Calculated properties

r²SCAN+D3(BJ)-ATM gives a (001)-oriented LaIrGe surface (#198) (6.5 Å slab) a computed band gap of 0.00 eV. In the lab, bulk LaIrGe (tI12 (LaPtSi), I41md) shows a band gap of 0 eV (a metal, no gap).
PET-MAD-S 1.6 (machine-learned potential) gives P on the As site (8-fold site) in CaRh4As3 (#123) (substituted fraction x = 1/12) a substitution energy of -0.73 eV.
r²SCAN gives Sb on the Ge site (site 1 of 2) in Y8Ge5Te (#82) (substituted fraction x = 1/10) a lattice constant a of 8.980 Å, a lattice constant c of 8.835 Å, a mean distance from the doped site to its 8 nearest neighbours of 3.145 Å and a change in volume per atom of 1.082 %.
r²SCAN predicts that a neutral vacant Ga site (site 2 of 2) in LiAgGa2S4 (#82) (32-atom host supercell, chemical potentials taken from the elemental phases) has a formation energy of 5.53 eV.
r²SCAN+D3(BJ)-ATM predicts that SnPtO4 (#65) has a computed smallest direct gap of 0.193 eV.
r²SCAN+D3(BJ)-ATM gives SrMgAgAl2 (Imm2) a density of states within about 0.2 eV of the Fermi level of 0.466 states/eV per atom.
MACE-MPA-0+D3(BJ) (machine-learned potential) gives Ga4Se3S (#12) a formation energy of -0.63 eV per atom.
r²SCAN predicts that Ba3Nb2CrO9 (#164) has a density of states within about 0.4 eV of the Fermi level of 0.141 states/eV per atom, a spin polarisation near the Fermi level of -75.60 % and a largest spin moment on one atom of 2.396 μB.
r²SCAN gives a neutral Zr self-interstitial in Zr5Ge2Sb (#69) (32-atom simulation cell) a largest shift of a host atom of 0.487 Å.
r²SCAN gives a (001)-oriented LaSe2 surface (#14) (8.4 Å slab) an ionization potential of 5.36 eV.
rev-vdW-DF2 predicts that a 2D form of TaWS3Se (#6) (N = 2 layers) has a computed band gap of 0.00 eV.
GGA-PBEsol predicts that Ru on the Si site in Mg2SiO4 (#36) (substituted fraction x = 1/6) has a substitution energy of 5.57 eV.